Computed values

Crystal & Space group & Functional & Result \\
\hline
Ag3 Au1 Sr2 & Cm & DFT (r2SCAN) & EFG V$_{zz}$ (Au) 16.2 ×10²¹ V/m²; EFG asymmetry (Au) 0.28; Au NQCC (absolute value) 214 MHz; highest-frequency Au NQR line 109 MHz \\
FeNiPt2 & P4/mmm & DFT (r2SCAN) & EFG V$_{zz}$ (Ni) -0.42 ×10²¹ V/m²; Ni NQCC (absolute value) 1.65 MHz; highest-frequency Ni NQR line 0.826 MHz \\
Au2 Ga3 Y3 & Cmcm & DFT (r2SCAN) & EFG V$_{zz}$ (Au) 21.4 ×10²¹ V/m²; EFG asymmetry (Au) 0.09; Au NQCC (absolute value) 283 MHz; highest-frequency Au NQR line 142 MHz \\
In3 Ir2 Ni1 Y3 & P$\bar{6}$2m & DFT (r2SCAN) & EFG V$_{zz}$ (Ir) 29.1 ×10²¹ V/m²; EFG asymmetry (Ir) 0.00; Ir NQCC (absolute value) 575 MHz; highest-frequency Ir NQR line 287 MHz \\
ordered Mg$_{0.5}$Zn$_{2.5}$Pt & Immm & DFT (r2SCAN) & EFG V$_{zz}$ (Pt) 4.02 ×10²¹ V/m²; EFG asymmetry (Pt) 0.44 \\
Cu1 Ir1 Zn3 & C2/m & DFT (r2SCAN) & EFG V$_{zz}$ (Ir) -2.15 ×10²¹ V/m²; EFG asymmetry (Ir) 0.62; Ir NQCC (absolute value) 42.4 MHz; highest-frequency Ir NQR line 22.5 MHz \\
WPt6Ag & P4/mmm & DFT (r2SCAN) & EFG V$_{zz}$ (W) 0.61 ×10²¹ V/m² \\
Ba5 Pt1 Sb2 & Pnma & r2SCAN+rVV10 & EFG V$_{zz}$ (Pt) -29.5 ×10²¹ V/m²; EFG asymmetry (Pt) 0.24; EFG V$_{zz}$ (Sb) 5.34 ×10²¹ V/m²; EFG asymmetry (Sb) 0.17; Sb NQCC (absolute value) 70.1 MHz; highest-frequency Sb NQR line 20.9 MHz \\
La2Pd3PtGe4 & P-4m2 & DFT (r2SCAN) & EFG V$_{zz}$ (Pt) -0.21 ×10²¹ V/m²; EFG asymmetry (Pt) 0.00 \\
Au1 La1 Pt1 Si2 & P4/nmm & DFT (r2SCAN) & EFG V$_{zz}$ (Pt) -2.51 ×10²¹ V/m²; EFG asymmetry (Pt) 0.00 \\
Fr4 O4 Os1 & I4/m & r2SCAN+rVV10 & EFG V$_{zz}$ (Os) 29.9 ×10²¹ V/m²; EFG asymmetry (Os) 0.00; Os NQCC (absolute value) 621 MHz; highest-frequency Os NQR line 310 MHz \\
ScRhAu2 & P4/mmm & DFT (r2SCAN) & EFG V$_{zz}$ (Au) 13.1 ×10²¹ V/m²; EFG asymmetry (Au) 0.55; Au NQCC (absolute value) 174 MHz; highest-frequency Au NQR line 91.1 MHz \\